1. the gas-phase reaction ScCp3 + HF → ScCp2F + CpH: r²SCAN-D4//PBE0-D3(BJ) (remark: not checked against measurements) ΔH_298K for the reaction -103.9 kJ/mol
2. the gas-phase reaction GaCl2(NEt2) → GaHCl2 + EtN=CHMe: r²SCAN-D4//PBE0-D3(BJ) (remark: not checked against measurements) ΔH_298K for the reaction 109.5 kJ/mol
3. the gas-phase ligand exchange Ir(CH2CHCHCH2)Cp + AlH3 → IrH(CH2CHCHCH2) + AlH2Cp: PW6B95-D3(BJ)//ωB97X-D3(BJ) (remark: not checked against measurements) 298 K reaction enthalpy 153.7 kJ/mol
4. gas-phase ligand exchange via proton transfer Zn(C2H5)2 + (CH3)2NNH2 → Zn(CH3N(CH3)NH)(C2H5) + C2H6: r²SCAN-D4//ωB97X-D3(BJ) 298 K reaction enthalpy -53.6 kJ/mol
5. the gas-phase reaction Sr(OMe)2 → SrH(OMe) + HCHO: PBE0-D3(BJ) (remark: not checked against measurements) ΔH_298K for the reaction 252.7 kJ/mol, reaction entropy at 298 K and 1 bar 144 J/(mol K)
6. gas-phase reaction Al(CH3)2Br → Al(CH2)Br + CH4: PBE0-D3(BJ) (remark: not checked against measurements) ΔH_298K of reaction 292.2 kJ/mol, reaction entropy at 298 K and 1 bar 123 J/(mol K)
7. gas-phase reaction Nb(OEt)5 + NH3 → Nb(NH2)(OEt)4 + EtOH: ωB97M-V//PBE0-D3(BJ) (remark: not checked against measurements) ΔH_298K for the reaction 50.2 kJ/mol, ΔG_r at 298 K and 1 bar 43 kJ/mol, ΔG_r at 500 K and 1 bar 35 kJ/mol, ΔG_r at 700 K and 1 bar 27 kJ/mol
8. gas-phase reaction Co(iPr-amd)2 → Co(iPr-amd)(CH3) + CH3CH(CH3)NCNCH(CH3)CH3, iPr-amd: N,N'-diisopropylacetamidinate: PBE0-D3(BJ) (remark: not checked against measurements) ΔH_298K of reaction 242.3 kJ/mol, reaction entropy at 298 K and 1 bar 215 J/(mol K)